Calculated properties

Compound & Case & Functional & Remark & Result \\
\hline
OH-terminated amorphous HfO$_{2}$ (6.7 OH nm⁻²) & HfI4 adsorbed on a full inhibitor layer of trimethoxy(propyl)silane (bound by Si(nPr)(OMe)3 + H* → SiC5H13O2* + CH4O; 2.5 per nm²), less one molecule per cell,, in-plane cell area 1.19 nm² & transition-state theory on ωB97M-V//r²SCAN+rVV10 & not checked against measurements; one patch of a glass that a learned potential made; with estimated vibrations & Arrhenius activation energy for molecular desorption (250 °C) 1.73 eV; log10 k$_{des}$ (k$_{des}$ in s⁻¹) for desorption of the intact molecule at 150 °C -1.8; log10 k$_{des}$ (k$_{des}$ in s⁻¹) for desorption of the intact molecule at 250 °C 2.2; log10 k$_{des}$ (k$_{des}$ in s⁻¹) for desorption of the intact molecule at 350 °C 4.9 \\
AlCl3 adsorbed on bare TiC(100) & coverage 0.82 per nm², intact & r²SCAN+rVV10 & - & E$_{def}$(surface) 0.20 eV; adsorbate contribution to the deformation energy 0.92 eV; E$_{int}$ between the deformed adsorbate and surface -3.69 eV; ΔE$_{c}$,nl on adsorption (nonlocal dispersion term) -0.47 eV; change in zero-point vibrational energy on adsorption 0.03 eV; highest adsorbate harmonic frequency 523 cm^-1 \\